Simulation summary

Si(110) (Fd-3m) with a MgS(100) (Fm-3m) overlayer, fit 4 by r2SCAN+rVV10 -> work of separation (WoS) 0.623 J m-2, shortest interfacial contact distance 2.29 angstrom, potential step due to the interface dipole -2.48 eV
RuP2(001) (Pnnm) with an Au(111) (Fm-3m) overlayer by r2SCAN+rVV10 -> shortest interfacial contact distance 2.41 angstrom, potential step due to the interface dipole 0.186 eV
SiC(100) (F-43m) with a GeSb2Te4(0001) (R-3m) overlayer, fit 2 by r2SCAN+rVV10 -> shortest interfacial contact distance 2.07 angstrom, potential step due to the interface dipole -1.23 eV
P63mc AlN(11-20) on P-421m BaSe3(001) by r2SCAN+rVV10 -> work of separation (WoS) 0.787 J m-2, shortest interfacial contact distance 1.97 angstrom, potential step due to the interface dipole -0.973 eV
Cu(001)–B-type pentoxide-type Ta2O5(100) interface by r2SCAN+rVV10 -> interface distance d_int 1.92 angstrom
I41/amd Mo2N(101) on C2/m GaTe(20-1) by r2SCAN+rVV10 (remark: this method failed a lab check: work of separation) -> work of separation (WoS) 1.94 J m-2
Sr2NI(10-14) (R-3m) with a TaB2(10-11) (P6/mmm) overlayer, fit 2 by r2SCAN+rVV10 (remark: this method failed a lab check: work of separation) -> work of separation (WoS) 0.974 J m-2
Nb5Ta3Na3K5O24 in P1 by DFT-r2SCAN -> formation enthalpy -2.81 eV atom⁻¹
TiCoSb(110) (F-43m) with a CaZrO3(001) (Pnma) overlayer by r2SCAN+rVV10 -> work of separation (WoS) 2.29 J m-2, shortest interfacial contact distance 1.87 angstrom, potential step due to the interface dipole -1.40 eV
Si(100) (Fd-3m) with a TiN(100) (Fm-3m) overlayer by r2SCAN+rVV10 -> shortest interfacial contact distance 1.84 angstrom, potential step due to the interface dipole -1.95 eV
AgAlSe2(110) (I-42d) with a RbLuO2(10-11) (R-3m) overlayer by r2SCAN+rVV10 -> work of separation (WoS) 1.35 J m-2, shortest interfacial contact distance 1.73 angstrom, potential step due to the interface dipole -3.76 eV
P-6m2 WN(0001) on Pnma BaCO3(100) by r2SCAN+rVV10 with HSE06 band edges (remark: this method failed a lab check: a barrier's change between two metals on one substrate) -> n-SBH 2.57 eV, p-SBH 3.70 eV
CuHfSi2 in P4/nmm, (113) slab by DFT-r2SCAN -> electron work function 4.14 eV
Fm-3m HoS(100) on R32 Ni3Se2(10-11) by r2SCAN+rVV10 -> work of separation (WoS) 1.51 J m-2, shortest interfacial contact distance 2.62 angstrom, contact potential V_c -2.19 eV
Ga5Zr3 in Cmcm by DFT-r2SCAN -> density ρ 7.28 g/cm3, energy relative to the most stable decomposition products -4 meV atom⁻¹, cohesive energy per atom 4.58 eV atom⁻¹, Fermi-level density of states 0.34 per eV per atom
Fd-3m Ge(100) on I4mm Pb2ZrTiO6(110) [perovskite (100)] by r2SCAN+rVV10 with HSE06 band edges -> hole barrier from Ge into Pb2ZrTiO6 2.95 eV
InN(11-20) (P63mc) with a Ba3P4(110) (Fdd2) overlayer by r2SCAN+rVV10 -> work of separation (WoS) 1.10 J m-2, shortest interfacial contact distance 2.56 angstrom, potential step due to the interface dipole -1.66 eV
Fd-3m MgAl2O4(100) on Pm-3m SrTiO3(100), fit 2 by r2SCAN+rVV10 with HSE06 band edges -> hole barrier from MgAl2O4 into SrTiO3 -1.25 eV, electron barrier from SrTiO3 into MgAl2O4 2.68 eV
CuCl(100) (F-43m) with a ZrO2(001) (P42/nmc) overlayer, fit 2 by r2SCAN+rVV10 -> work of separation (WoS) 0.831 J m-2, shortest interfacial contact distance 1.97 angstrom, potential step due to the interface dipole -0.144 eV
I4/mmm Ba2HfS4(001) on I-42m Zr3GeO8(001) by r2SCAN+rVV10 with HSE06 band edges -> hole barrier from Ba2HfS4 into Zr3GeO8 2.21 eV, electron barrier from Zr3GeO8 into Ba2HfS4 -1.88 eV
MgO2H2(0001) (P-3m1) with a Mg(0001) (P63/mmc) overlayer by r2SCAN+rVV10 with HSE06 band edges (remark: this method failed a lab check: a barrier's change between two metals on one substrate) -> n-SBH 4.33 eV, p-SBH 2.21 eV; vs measured: Mg on Mg(OH)2: Schottky barrier for electrons = 2.15 eV (passive film grown on the metal, in electrolyte, internal photoemission)
CdCl2/HfS2 bilayer by r2SCAN+rVV10 with HSE06 band edges -> electron barrier from HfS2 into CdCl2 1.35 eV
BaHI(001) (P4/nmm)/Sc2O3(110) (Ia-3), fit 2 by r2SCAN+rVV10 with HSE06 band edges -> hole barrier from BaHI into Sc2O3 1.29 eV, electron barrier from Sc2O3 into BaHI -0.901 eV
In0.1875Ga0.8125As0.375P0.625–GaAs0.5625P0.4375 heterointerface, coherently strained to (001)-oriented GaAs by HSE06 + spin-orbit coupling -> electron barrier from In0.1875Ga0.8125As0.375P0.625 into GaAs0.5625P0.4375 0.0785 eV, hole barrier from In0.1875Ga0.8125As0.375P0.625 into GaAs0.5625P0.4375 -0.0955 eV, computed energy gap of In0.1875Ga0.8125As0.375P0.625 1.69 eV, computed energy gap of GaAs0.5625P0.4375 1.67 eV